Computed values

crystal & symmetry & case & theory & remark & result \\
\hline
β-Si₃N₄(0001) with surface densities of 6.0 nm⁻² for NH₂ and 6.0 nm⁻² for NH & - & band of the rock of CH3 bonded to N (the 3rd highest in wavenumber of 4 such; 4 modes per cell) at the reacting site after the step N-H* + HfCp(NMe2)3 → N-Hf(C5H5)(NMe2)2* + HNMe2, supercell cross-section 1.5 nm² & PBEsol & such values missed their lab check in r2SCAN+rVV10; the product may have lower forms & harmonic band position averaged over modes with intensities as weights 1034 cm-1 \\
a-InGaZnO (In:Ga:Zn = 5:1:3) & - & O atom (bonded to 1 Ga and 2 Zn; 2.59 Å from the defect) at interstitial H (charge -1; as H on metal; nearest metals Zn at 1.7 Å, In at 1.8 Å, Zn at 2.6 Å, Zn at 3.1 Å and Ga at 3.2 Å) & HSE06 on r2SCAN geometries & such values missed their lab check; a learned potential made the glass; usually not the lowest form at this charge & nuclear quadrupole coupling constant C_Q of ¹⁷O 3.81 MHz \\
amorphous In-Zn oxide (In:Zn = 1:3) & - & O atom (bonded to 1 In and 3 Zn at 1.94 to 2.20 Å), defect-free, quenched sample 2 & r2SCAN with semicore states & such values missed their lab check; a learned potential made the glass & nuclear quadrupole coupling constant C_Q of ¹⁷O 1.59 MHz \\
P2 adsorbed on Si-terminated tetragonal WSi2(112) & - & - & r2SCAN+rVV10//rev-vdW-DF2 & the same calculation in rev-vdW-DF2 missed its lab check; the surface itself rearranges & ΔE_form (ref. PH₃(g) and H₂(g)) -2.05 eV \\
amorphous SiO2 with 2.1 OSiMe3 and 2.1 OH per nm² & - & etch step (*O)3Si(OH) + H2O(g) → (*O)2Si(OH)2 + *OH (H2O breaking the Si-O back bond), at the Si that starts bonded to O at 1.60, O at 1.61, O at 1.62 and O at 1.65 Å, whose 1.65 Å bond breaks, 1.45 nm² cell & transition-state theory on HSE06-D3(BJ)//r2SCAN+rVV10 with a ωB97M-V cluster correction & r2SCAN+rVV10 missed its lab check on barriers; a higher saddle may lie on the way; one patch of a glass that a learned potential made; one site of one small amorphous model & log10(r/s⁻¹) for barrier crossing per vacant site from the gas at 1 Torr and 25 °C -16.4; log10(r/s⁻¹) for barrier crossing per vacant site from the gas at 1 Torr and 250 °C -8.5; log10(r/s⁻¹) for barrier crossing per vacant site from the gas at 1 Torr and 600 °C -4.3; log base 10 of the per-second reaction rate constant of the adsorbed species at 25 °C -13.1; log base 10 of the per-second reaction rate constant of the adsorbed species at 250 °C -2.3; log base 10 of the per-second reaction rate constant of the adsorbed species at 600 °C 3.4 \\
bulk ScF3 & Pm-3m & etch reaction ScF3(s) + TMEDA(g) → ScF3(TMEDA)(g) (TMEDA = tetramethylethylenediamine) & RPBE//r2SCAN+rVV10 & only r2SCAN+rVV10 has a lab check's verdict & overall reaction energy per atom removed 0.98 eV \\
clean NiAl(110) slab & - & C atom (bonded to 2 H, O and C; one of 4 alike) of intact adsorbed Si(OEt)4, 1.08 nm⁻² coverage & r2SCAN on r2SCAN+rVV10 geometries & partly dissociated, with a bond stretched by over 18%; the hole is probably overscreened in this small cell & Q_Bader of C (final state, incl. core-hole charge) -0.56 e; Bader electrons gained by the adsorbate upon core-hole creation (overestimates the charge transfer) 0.49 \\
the gas-phase ion-pair formation e⁻ + Ir(dmae)2 → Ir(dmae)⁻ + dmae⁺ (rearranged) + e⁻ & - & dmae: 2-dimethylaminoethoxo & r2SCAN-D4//ωB97X-D3(BJ) & not checked against measurements; a ground state's spin is unsure & thermochemical threshold Eth(0 K) 10.06 eV \\
Ge(100)-(2×1), with one Br on each dimer atom & - & etch step (*Ge)2(*GeBr)GeBr + HBr(g) → (*Ge)(*GeBr)GeBr2 + *GeH (HBr breaking the Ge-Ge back bond), 1.28 nm² cell & r2SCAN+rVV10 & - & transition-state shift in the cell's outward dipole moment, referenced to the surface before the step -0.03 e Å; Hirshfeld charge on the reacting Br atom at the transition state -0.14 e; Hirshfeld charge on the reacting H atom at the transition state -0.04 e; outward supercell dipole with surface-bound products minus that of the starting surface -0.02 e Å \\
hydroxylated α-Al2O3(1-102), with 4.1 terminal OH and 4.1 bridging OH per nm² & - & surface O atom (bonded to H and Al; accepting an H bond from O; level with the surface's top heavy atom; one of 5 alike) & r2SCAN ΔSCF on r2SCAN+rVV10 geometries & - & O 1s core-electron binding energy (CEBE) relative to vacuum after calibration to a single measured line 536.35 eV; oxygen 1s core-electron binding energy shift (ΔCEBE) from the same level in the substrate 0.53 eV; initial-state O 1s chemical shift referenced to the substrate signal -0.34 eV; final-state (screening) contribution to the O 1s binding energy shift from the substrate line 0.87 eV \\
RuCp2 adsorbed on Al-terminated RuAl(100) precovered with 22.3 Ru per nm² & - & cell cross-section 1.61 nm^2 & optB88-vdW//rev-vdW-DF2 & the same calculation in rev-vdW-DF2 missed its lab check on clean surfaces; it may split as it lands; the search may have missed a lower arrangement of the layer & chemisorption or physisorption energy (negative if bound) -5.63 eV \\
gas-phase reaction In(NEtMe) → InH + MeN=CHMe & - & - & CCSD(T)//PBE0-D3(BJ) & not checked against measurements; the saddle lies below the separated products & enthalpy of activation at 298 K (one step) 120.4 kJ mol⁻¹ \\
O interstitial in low-density amorphous InGaZnO₄ (4.75 g/cm³) & - & site with a peroxide configuration at q = 0, O–Zn = 1.92 Å and O–In = 2.20 Å on one O, O–In = 2.14 and 2.31 Å on the other, EF at the CBM, referenced to ½O₂ & HISS & a learned potential made the glass; not checked against measurements, and a related check on crystals missed; one site in one model & E_f (q = -2) -1.42 eV \\
0.25 ML O(hcp)/Ru(0001)-(2×2) & - & C atom (in C7H9; bonded to 3 C, and to Ru of the surface) of the adsorbed product of the step Ru(EtCp)2 → Ru(EtCp)* + EtCp*, 0.99 nm⁻² coverage & RPBE ΔSCF on r2SCAN+rVV10 geometries & not checked against measurements; the product may have lower forms & core-level C 1s binding-energy shift (relative to C bonded to 3 C and Ru in gaseous Ru(EtCp)2, after adding the adsorbate-free surface's work function) -0.54 eV \\
gas-phase dissociative electron attachment e⁻ + SiF2(NHMe) → SiF2⁻ + NHMe & - & - & PBE0-D3(BJ)//ωB97X-D3(BJ) & not checked against measurements & thermochemical threshold Eth(0 K) 1.91 eV \\
SiH adsorbed on Ir(111) & - & - & rev-vdW-DF2 & - & shortest Si-Ir distance (adsorbate Si, surface Ir) 2.34 Å; Si–H bond length in the adsorbate 1.50 Å \\
wurtzite Al0.67Sc0.33N with Ca on 8.33% of the cation sites and Hf on 8.33% of the cation sites & - & stress-free, one quasi-random Al24Sc16Hf4Ca4N48 cell & PBEsol & the same calculation in HSE06 missed its lab check & calculated energy band gap (counting any defect levels) 2.11 eV \\
a-HfO₂ slab with 6.7 surface OH per nm² & - & reaction O-H* + HfCp(NMe2)3 → O-Hf(C5H5)(NMe2)2* + HNMe2 (HfCp(NMe2)3 = (cyclopentadienyl)tris(dimethylamido)hafnium) at a full inhibitor layer of isopropanol (bound by iPrOH + OH* → C3H7O* + H2O; 5.0 per nm²), 10 Pa gas pressure, 1.19 nm² cell & transition-state theory on rev-vdW-DF2//r2SCAN+rVV10 & not checked against measurements; a surface atom is drawn up, over an unknown barrier; from a constrained structure, not a true saddle; one patch of a glass that a learned potential made; with estimated vibrations & log k (base 10, k in s⁻¹) for the surface reaction from the adsorbed state at 250 °C -54.3 \\
SiC & P63mc & Ge on C's site at the quadruple Shockley stacking fault (4,4) on (0001), 4H polytype, Zhdanov numbers counted towards the Si face, charge 0 & r2SCAN (VASP) & - & relaxation volume Ω_rel in the bulk-like region distant from the fault 16.5 Å³ \\
non-crystalline HfSiO₄ & - & reaction Si-O + H2 → Si-H + H-O of one molecule with one Si-O bond, attack at the Si of one SiO4 unit, 1.62 Å bond taken as typical, leaving O shared by 2 Si with a bridging angle of 133° & r2SCAN on r2SCAN+rVV10 geometries & not checked against measurements; a learned potential made the glass; the search is unsure in glasses with a metal & ΔE(free molecule + empty glass → pre-reaction complex) 0.02 eV \\
clean Co(0001) surface & - & C atom (in CH3Ga; bonded to 3 H and Ga) of reacted GaMe3 (split into CH3Ga (on Co) and 2 × CH3 (on Co)), 1.19 nm⁻² coverage & r2SCAN ΔSCF on r2SCAN+rVV10 geometries & not checked against measurements; other products may be lower; the hole is probably overscreened in this small cell & work-function-corrected C 1s BE shift (adsorbate-free surface Φ added) relative to C coordinated to 3 H and one Ga in trimethylgallium (TMG) vapor -0.60 eV; final-state (screening) part of the C 1s shift (relative to C bonded to 3 H and Ga in gaseous GaMe3, after adding the adsorbate-free surface's work function) -2.14 eV \\
cubic BAs & F-43m & O on As's site, charge +1, O relaxed off the site, no free-carrier scattering & r2SCAN + T-matrix and Boltzmann transport & this method missed its lab check on dopants that give free carriers & lattice thermal conductivity at 300 K for a defect concentration of 1 × 10¹⁷ cm⁻³ 1400 W/mK; phonon thermal conductivity at 300 K and a defect density of 1 × 10¹⁸ cm⁻³ 1070 W/mK; κph (T = 300 K, n_def = 1 × 10¹⁹ cm⁻³) 380 W/mK; κ_latt(300 K) at a defect concentration of 1×10²⁰ cm⁻³ 101 W/mK \\
Mn at the Σ9 (114)[1-10] symmetric tilt grain boundary in bcc Mo & - & substituting for Mo, 4.75 solute atoms per nm² & r2SCAN + Landauer transport & this method missed its lab check on pure metals' clean boundaries; what a magnetic solute adds depends strongly on the functional; the functionals differ on the solute's moment; may not be converged & specific resistance for spin-up electrons 2.09 fΩ m²; spin-resolved specific resistance (spin down) 1.54 fΩ m² \\
hexagonal InN & P6₃mc & screw-type threading dislocation, Burgers vector [0001], line along [0001], core structure: double 6 ring, with its middle columns unbonded, dipole array with cores 21 Å apart & LAK on r2SCAN geometries & the same calculation in r2SCAN missed its lab check; the cell has little or no gap, so it may not be converged & E_core − E_core(lowest structure in r2SCAN) 0.414 eV/Å \\